When Ru substituting for Si in ZrSiO4 (I41/amd) (1 in 8) is calculated with DFT-PBEsol, the calculated widest gap near the Fermi level is 1.237 eV and the calculated gap between filled and empty levels is 0.067 eV. Experiment gives undoped ZrSiO4 (body-centred tetragonal, I41/amd) a band gap of 6.5 eV (approximate experimental value).
When Cd substituting for Ga in ZrNi4Ga (F-43m) (1 in 4) is calculated with optB88-vdW (remark: doubtful: it includes the strain energy of another functional's geometry), the substitution energy is 0.32 eV.